Simulation summary

Within r2SCAN+U, Ca2AlCrO5 [Ima2] is found to have a density of 3.75 g/cm³.